Computed values

1. ditellurium pentoxide (Te2O5) (space group P2_1, no. 4), at 600 K: r²SCAN lattice thermal conductivity (k_L) 3.0 W/(m·K), lattice thermal conductivity without isotope scattering 3.0 W/(m·K), polycrystalline lattice thermal conductivity (100 nm grain size) 2.4 W/(m·K), lattice thermal diffusivity 1.1 mm²/s, isochoric heat capacity per unit volume 2.66 MJ/(m³ K), anharmonic linewidth/frequency (heat-capacity-weighted, %) 3.5
2. ZnInAlTeSe3 (space group P1), at 600 K: r2SCAN+rVV10 lattice thermal conductivity (k_L) 2.6 W/(m·K), lattice thermal conductivity without isotope scattering 2.6 W/(m·K), polycrystalline lattice thermal conductivity (100 nm grain size) 1.7 W/(m·K), lattice thermal diffusivity 1.7 mm²/s, isochoric heat capacity per unit volume 1.52 MJ/(m³ K), anharmonic linewidth/frequency (heat-capacity-weighted, %) 2.3
3. Y2FeCrO6 (space group P2_1/c, no. 14), at 300 K: r2SCAN+U lattice thermal conductivity along the a axis within a single 100 nm grain 4.2 W/(m·K), κ_L along b in a single 100 nm grain 4.1 W/(m·K), κ_L along c in a single 100 nm grain 4.4 W/(m·K)
4. Sr3Ge2O7 (space group I4/mmm, no. 139), at 300 K: r²SCAN median mean free path of heat carriers 32 nm, median group speed of heat-conducting phonon modes 3.6 km/s, τ_median of heat-conducting phonons 8.7 ps
5. Pb3P4O13 (space group P-1, no. 2): r²SCAN gravimetric heat capacity at constant volume (298 K) 0.354 J g⁻¹ K⁻¹
6. La3ZnAlS7 (space group P6_3, no. 173), at 300 K: r²SCAN lattice thermal conductivity (k_L) 1.8 W/(m·K), lattice thermal conductivity without isotope scattering 1.8 W/(m·K), polycrystalline lattice thermal conductivity (100 nm grain size) 1.3 W/(m·K), lattice thermal diffusivity 1.1 mm²/s, isochoric heat capacity per unit volume 1.62 MJ/(m³ K), anharmonic linewidth/frequency (heat-capacity-weighted, %) 1.8
7. KNO2 (space group Cm): r²SCAN strongest IR peak position 1243 cm⁻¹, intensity of the strongest infrared line 1043 km/mol, combined IR intensity of all vibrational modes 1265 km/mol, ω_LO,max 1361 cm⁻¹
8. Co2Ge (space group Pnma), at 300 K: r²SCAN median mean free path of heat carriers 9.4 nm, median group speed of heat-conducting phonon modes 2.5 km/s, τ_median of heat-conducting phonons 3.6 ps
9. MgCuAl2 (space group Cmcm, no. 63): r²SCAN mean on-site force constant Φ_ii of Mg 61 N/m, mean on-site force constant Φ_ii of Cu 116 N/m, mean on-site force constant Φ_ii of Al 106 N/m
10. Hf6Ru7Ga16 (space group Fm-3m): r²SCAN (remark: has imaginary modes; without LO-TO splitting) maximum zone-center phonon frequency (no LO-TO splitting) 272 cm⁻¹
11. cadmium germanium phosphide chalcopyrite: r²SCAN percent expansion of the a axis for 1% volume expansion 0.31, Δc/c (%) per 1% ΔV/V 0.37
12. Ba2GaF8 (space group P-1, no. 2): r²SCAN percent expansion of the a axis for 1% volume expansion 0.33, relative change in lattice constant b (%) for a volume expansion of 1% 0.26, Δc/c (%) per 1% ΔV/V 0.38
13. Ca4IrO6 (space group R-3c, no. 167): HSE06 high-frequency dielectric constant ε_∞ 4.33, refr. index 2.08, double refraction 0.025, below-gap reflectance 0.123, α_e 17.6 Å³ per formula unit
14. Ca2Bi2Se5 (space group P-3m1, no. 164): r2SCAN+rVV10 and r2SCAN Fröhlich coupling constant α for electrons 1.00, polaron binding energy for electrons 20 meV, electron polaron effective mass 0.31 m0, Fröhlich coupling constant α for holes 1.44, binding energy of the hole polaron 29 meV, hole polaron effective mass 0.72 m0
15. BaAu2F12 (space group P-4m2, no. 115): r2SCAN+rVV10 (remark: without LO-TO splitting) maximum zone-center phonon frequency (no LO-TO splitting) 648 cm⁻¹
16. Ti(TeO3)2 (space group P21/c): r²SCAN strongest IR peak position 613 cm⁻¹, intensity of the strongest infrared line 2080 km/mol, combined IR intensity of all vibrational modes 13142 km/mol, ω_LO,max 880 cm⁻¹
17. CdGeAsP (space group I2_12_12_1, no. 24): r²SCAN d_NN(Ge–P) 2.35 angstrom, d_NN(Ge–As) 2.43 angstrom, d_NN(Cd–P) 2.58 angstrom
18. 3R-molybdenum diselenide: r2SCAN+SOC (remark: The undoped crystal's own electrons and holes change the coefficient by 10 μV/K or more up to 10¹⁸ per cm³ at 900 K, and the second set's often at heavier doping and lower temperature too. Those values hang on the gap, and on giving electrons and holes the same relaxation time. r2SCAN usually makes a gap too narrow. HSE06 gives these bands a gap of 1.37 eV) intrinsic electrical conductivity divided by the relaxation time at 600 K 0.00053 ×10¹⁸ per Ω m s, intrinsic electrical conductivity divided by the relaxation time at 900 K 0.026 ×10¹⁸ per Ω m s
19. Mg2MnF6 (space group P-31m, no. 162), at 300 K: r2SCAN+U cubic anharmonic force as a percentage of the harmonic force at classical thermal displacements 19, percentage contribution of four-phonon processes to the scattering of heat-carrying phonons 7, coherence contribution to lattice thermal conductivity in percent 5
20. SrGa4O7 (space group Pmn21): r²SCAN C11 88.0 GPa, C12 23.7 GPa, C13 17.2 GPa, C22 71.3 GPa, C23 13.4 GPa, C33 69.4 GPa
21. orthorhombic zirconium(IV) nitride, CB electrons: HSE06+SOC S (300 K, doping 1e+18 cm⁻³) -652 uV/K, S (300 K, doping 1e+19 cm⁻³) -453 uV/K, S (300 K, doping 1e+20 cm⁻³) -255 uV/K, S (300 K, doping 1e+21 cm⁻³) -58 uV/K
22. GeNb2O6 (space group Cc, no. 9): r²SCAN (remark: signs depend on the cell's orientation) nonlinear optical coefficient d13 -6.22 pm/V, nonlinear optical coefficient d31 -6.21 pm/V, nonlinear optical coefficient d33 -5.07 pm/V, nonlinear optical coefficient d11 -3.36 pm/V, nonlinear optical coefficient d12 -1.68 pm/V, nonlinear optical coefficient d32 0.52 pm/V
23. La3BiO7 (space group Cmcm, no. 63): r²SCAN mean on-site force constant Φ_ii of La 174 N/m, mean on-site force constant Φ_ii of Bi 478 N/m, mean on-site force constant Φ_ii of O 140 N/m
24. Ir2Si (space group Pnma, no. 62): r²SCAN average linear thermal expansion coefficient at 1000 K 7.8 ppm/°C, average linear thermal expansion coefficient at 1300 K 7.9 ppm/°C